{"compound": "ilmenite-type ZnSnO3", "system": "uniaxial strain ∥ [0001]: -2%", "method": "r2SCAN meta-GGA", "electron effective mass [electron masses]": 0.22}
{"compound": "BaLa2SnO6", "space_group": "R-3", "method": "SCAN", "electron effective mass [electron masses]": 0.52}